Calculated properties

PBEsol+DMFT at 600 K with a fixed double counting, paramagnetic predicts that Ti₄GaC₃ MAX phase has a paramagnet's gap by DMFT of 0.0 eV, a mass enhancement by DMFT of 1.11, an electronic heat capacity coefficient γ by DMFT, per formula unit of 4.8 mJ/(mol K²), a largest instantaneous local moment along one axis by DMFT of 1.52 μB and a paramagnet's largest lasting local moment along one axis by DMFT of 0.05 μB.